Cu2InBSe4 [I-42m] by DFT (r2SCAN) => modulus of rigidity 33 GPa, E 87 GPa
Pd₇Se₂ [P2₁/c] by r²SCAN+rVV10 => modulus of rigidity 36 GPa, E 100 GPa
Ba3V2O7 [I4/mmm] by r²SCAN+rVV10 => modulus of rigidity 65 GPa, E 169 GPa
NbS₃ [P2₁/m] by r²SCAN+D4 => modulus of rigidity 25 GPa, E 60 GPa
Y₂SiS [Cmcm] by DFT (r2SCAN) => modulus of rigidity 60 GPa, E 148 GPa
CoScB₂ [Pnma] by DFT (r2SCAN) => modulus of rigidity 138 GPa, E 337 GPa
Ga₃Ti₂Zr₃ [P6₃/mcm] by r²SCAN+rVV10 => modulus of rigidity 77 GPa, E 191 GPa
orthorhombic Mo₃Sc₂O₁₂ by DFT (r2SCAN) => modulus of rigidity 24 GPa, E 57 GPa
YEr₈Eu₇Te₁₆ [R3̄m] by r²SCAN+rVV10 => modulus of rigidity 32 GPa, E 81 GPa
CuThPO [P4/nmm] by r²SCAN+rVV10 => modulus of rigidity 83 GPa, E 211 GPa
ordered CdSe₀.₂₅S₀.₇₅ [P4̄3m] by DFT (r2SCAN) => modulus of rigidity 17 GPa, E 46 GPa
MnCu4In [P63mc] by DFT (r2SCAN) => modulus of rigidity 47 GPa, E 126 GPa
InVTi₂ [P4/mmm] by r²SCAN+rVV10 => modulus of rigidity 46 GPa, E 121 GPa
Mo₇CrS₁₆ [P6̄m2] by r²SCAN+rVV10 => modulus of rigidity 38 GPa, E 93 GPa
AlTaOs₂ [Fm3̄m] by DFT (r2SCAN) => modulus of rigidity 163 GPa, E 413 GPa
Al₂Zr₉Sc [P4/mmm] by DFT (r2SCAN) => modulus of rigidity 47 GPa, E 122 GPa
GaZnTi₆ [Pmm2] by DFT (r2SCAN) => modulus of rigidity 23 GPa, E 64 GPa
Er₃Tb₂Ge₄ [P2₁/c] by DFT (r2SCAN) => modulus of rigidity 40 GPa, E 102 GPa
Al₂MgO₄ spinel by DFT (LDA) => modulus of rigidity 104 GPa, E 265 GPa [experimental value: shear modulus = 110 GPa (spinel, 298 K), Young's modulus = 250 GPa (ceramic)]
FeZr₅Sb₃ [P6₃/mcm] by DFT (r2SCAN) => modulus of rigidity 69 GPa, E 173 GPa
Mn5Ge [Amm2] by DFT (r2SCAN) => modulus of rigidity 44 GPa, E 111 GPa
Ag6Au3Cd2 [P-1] by DFT (r2SCAN) => modulus of rigidity 28 GPa, E 77 GPa
Bi₅InLa₈ [I4̄] by DFT (r2SCAN) => modulus of rigidity 24 GPa, E 62 GPa
InTa₂Ti₂ [I4/mmm] by DFT (r2SCAN) => modulus of rigidity 69 GPa, E 177 GPa
MoSBr [F4̄3m] by r²SCAN+rVV10 => modulus of rigidity 39 GPa, E 98 GPa
Ir₃DyB₂ [P6/mmm] by DFT (r2SCAN) => modulus of rigidity 135 GPa, E 347 GPa
6H-perovskite Ir₂NiBa₃O₉ by DFT (r2SCAN) => modulus of rigidity 42 GPa, E 113 GPa
AuSeO₃ [P1̄] by DFT (r2SCAN) => modulus of rigidity 12 GPa, E 29 GPa
Na6Cd7S10 [Cm] by r²SCAN+rVV10 => modulus of rigidity 15 GPa, E 41 GPa
In₂SeS₂ [Cc] by DFT (r2SCAN) => modulus of rigidity 14 GPa, E 34 GPa
PdTe₂ [P3̄m1] by r²SCAN+rVV10 => modulus of rigidity 27 GPa, E 70 GPa
NiSO₄ [Cmcm] by r²SCAN+rVV10 => modulus of rigidity 62 GPa, E 154 GPa